First-principles data

Compound	Symmetry	System	Functional	Remark	Result
Ni₃Au	I4/mmm, #139	-	HSE12s	doubtful: the run may have ended in a false, metastable or unconverged electronic or spin state	D(E) averaged from about 0.2 eV below to about 0.2 eV above EF 0.396 states/eV per atom; near-EF spin polarization -51.84 %; largest local spin magnetic moment μ_spin 1.142 μ_B
MoCo4Al5	P4/mmm	-	LDA	-	D(E) averaged from about 0.2 eV below to about 0.2 eV above EF 0.664 states/eV per atom
NbAl₆	C2/m, #12	uniaxial strain ε = +0.8% along [001]	PBEsol	-	D(E) averaged from about 0.2 eV below to about 0.2 eV above EF 0.482 states/eV per atom; energy relative to the unstrained structure 0.524 meV/atom; uniaxial tensile stress (negative in compression) 1.364 GPa
Cu₃AsSe₄	I4̄2m, #121	-	WC	-	D(E) averaged from about 0.2 eV below to about 0.2 eV above EF 0.342 states/eV per atom
CaAuCd3	I4mm	-	SOGGA	-	D(E) averaged from about 0.2 eV below to about 0.2 eV above EF 0.466 states/eV per atom
Ni₃O₄	Cmmm, #65	+3% biaxial strain parallel to (001)	PBEsol	-	D(E) averaged from about 0.2 eV below to about 0.2 eV above EF 0.654 states/eV per atom; energy relative to the unstrained structure 11.27 meV/atom; avg. in-plane stress (+ = tension) 6.716 GPa
CaEuMg₄Cu₄	P1̄, #2	-	PBEsol	-	D(E) averaged from about 0.2 eV below to about 0.2 eV above EF 0.764 states/eV per atom; near-EF spin polarization 37.31 %; largest local spin magnetic moment μ_spin 6.764 μ_B
ZrTaAg₈	C2/m, #12	-	PBEsol	-	D(E) averaged from about 0.2 eV below to about 0.2 eV above EF 0.439 states/eV per atom; G_VRH 41.17 GPa; VRH Young's modulus 111.9 GPa; Poisson's ratio (Voigt–Reuss–Hill average) 0.359; polycrystalline longitudinal sound velocity 4.121 km s⁻¹; polycrystalline transverse sound velocity 1.932 km s⁻¹